First-principles data

| Compound | Symmetry | System | experiment | Theory | Remark | Result |
|---|---|---|---|---|---|---|
| BaCuCrTe3 | P2_1/m | - | - | DFT-PBEsol | - | energy of formation -0.64 eV/atom |
| BaCoTaO5 | C2/c | (010)-oriented surface, 9.5 Å thick film | - | HSE03 | - | ionization energy 6.11 eV |
| Ba2Au3Zn4Ge | P-4m2 | - | - | DFT-HSE06 | - | density of states within about 0.4 eV of the Fermi level 0.370 states/eV per atom |
| Pt2B | Fddd | (010)-oriented surface, 8.6 Å thick film | - | DFT-r2SCAN | - | surface energy 1.55 J/m2 |
| CdHgS2 | Pna2_1 | (100)-oriented surface, 14.3 Å thick film | - | TASK | - | ionization energy 5.91 eV |
| Ba2RuSnO6 | Fm-3m | neutral oxygen vacancy, calculated in a cell of 30 atoms | - | DFT-r2SCAN | - | density of states within about 0.4 eV of the Fermi level 0.221 states/eV per atom; spin polarisation near the Fermi level -71.59 %; net spin moment of the cell 6.502 μB; largest spin moment on one atom 1.718 μB |
| Co2Hf3Ge4 | C2/m | - | - | DFT-r2SCAN | - | elastic Debye temperature 344.6 K |
| TiNbGa6 | P4/mmm | neutral Nb vacancy, 32-atom cell, from the pure elements | - | PET-OMat-S (machine-learned potential) | - | defect formation energy 1.56 eV |
| C11b MoGe2 | - | lead atom occupying a molybdenum lattice site, with 11.1% lead | - | DFT-r2SCAN | - | density of states within about 0.4 eV of the Fermi level 0.300 states/eV per atom |
| KNbO3 | P4mm | hafnium atom occupying a niobium lattice site, site fraction 1/6 | - | DFT-r2SCAN | doubtful: it includes the strain energy of another functional's geometry | substitution energy 0.02 eV |
| V5Co8 | R-3m | - | - | PET-OMat-S (machine-learned potential) | - | lowest optical phonon at the zone centre (negative if imaginary) 61.84 cm⁻¹ |
| Y2CoAl4Ge2 | I4/mmm | (001)-oriented surface, 9.7 Å thick film | - | DFT-r2SCAN | - | surface energy 1.04 J/m2 |
| PdSeS | P3m1 | phosphorus atom occupying a sulfur lattice site, site fraction 1/9 | - | r²SCAN+D3(BJ) | - | lattice constant a 3.655 Å; lattice constant c 4.708 Å; mean distance from the doped site to its 3 nearest neighbours 2.458 Å; change in volume per atom -1.673 % |
| LaIr | P6_3/mmc | (10-10)-oriented surface, 3.8 Å thick film | - | DFT-PBEsol | - | surface energy 1.15 J/m2 |
| Ga2AlB3As6 | Cm | - | - | DFT-PBEsol | doubtful: it relaxed to a cell whose proportions differ from the given one's by over 8% | calculated widest gap near the Fermi level 0.272 eV; calculated gap between filled and empty levels 0.272 eV |
| CrMnRh6 | P-6m2 | - | - | PBEsol+DMFT | - | largest lasting moment of a d shell in the paramagnet 3.392 μB; largest instantaneous moment of a d shell 3.631 μB |
| B-Nb2O5 | C2/c | lutetium atom occupying a niobium lattice site, site fraction 1/8 | Nb2O5 (phase not stated): band gap 3.4 eV (n-type) | DFT-HSE06 | - | calculated widest gap near the Fermi level 1.623 eV; calculated gap between filled and empty levels 0.460 eV; net spin moment of the cell 2 μB; largest spin moment on one atom 0.757 μB |
| CaMg5InGa | C2/c | - | - | AM05 | doubtful: it includes the strain energy of another functional's geometry | energy of formation -0.15 eV/atom |
| Mn3GeC | I4/mcm | oxygen atom occupying a carbon lattice site, site fraction 1/8 | - | PBEsol+DMFT | - | largest lasting moment of a d shell in the paramagnet 1.542 μB; largest instantaneous moment of a d shell 2.503 μB |
| Na2ThAs2 | P-3m1 | (10-11) surface, 13.7 Å film | - | HISS | - | ionization energy 4.86 eV |
| Ca2WO5 | C2 | (001)-oriented surface, 16.1 Å thick film | - | DFT-PBEsol | - | calculated smallest direct gap 3.569 eV |
| BeZnGe2N4 | I-4 | gallium atom occupying a germanium lattice site (site 2 of 2), site fraction 1/10 | - | DFT-r2SCAN | - | lattice constant a 4.357 Å; lattice constant c 8.649 Å; mean distance from the doped site to its 4 nearest neighbours 1.943 Å; change in volume per atom 0.245 % |
| Hf8CN5 | P1 | P substituting for N (site 4 of 5), 1 in 10 | - | HSEsol | - | density of states within about 0.4 eV of the Fermi level 0.389 states/eV per atom |
| Ca5SbP2 | I4/mcm | neutral calcium vacancy (3-fold site), calculated in a cell of 32 atoms | - | DFT-PBEsol | - | density of states within about 0.4 eV of the Fermi level 0.233 states/eV per atom |
| Sr4BiBr5 | C2/m | - | - | HISS+SOC | - | calculated band gap 1.83 eV |
| HfZrVSe6 | R3 | - | - | rev-vdW-DF2 | - | volume 23.2 Å³/atom |
| Ga4AsSb3 | Cm | neutral gallium vacancy (site 3 of 6), calculated in a cell of 32 atoms | - | DFT-r2SCAN | - | mean outward shift of the defect site's first shell of neighbours -0.253 Å; largest shift of a host atom 0.324 Å |
| GaAlP2 | C2 | nickel atom occupying an aluminum lattice site (site 2 of 4), site fraction 1/8 | - | DFT-r2SCAN | - | lattice constant a 7.729 Å; lattice constant b 21.56 Å; lattice constant c 5.464 Å; mean distance from the doped site to its 4 nearest neighbours 2.219 Å; change in volume per atom -1.472 % |
| MnCoPtNi6 | Cm | - | - | DFT-r2SCAN | - | density of states within about 0.4 eV of the Fermi level 0.929 states/eV per atom; spin polarisation near the Fermi level -65.87 %; largest spin moment on one atom 3.610 μB |
| MoRhPt | I4mm | (110)-oriented surface, 3.9 Å thick film | - | DFT-HSE06 | doubtful | work function 4.82 eV |
| Ba3FeTaNbO9 | P3m1 | - | - | SevenNet-l3i5 (machine-learned potential) | - | transverse speed of sound in a polycrystal 2.375 km/s; elastic Debye temperature 327.6 K |
| AgAlGeO4 | I-4 | zinc atom occupying an aluminum lattice site, site fraction 1/5 | - | WC | doubtful: it includes the strain energy of another functional's geometry | substitution energy 5.03 eV |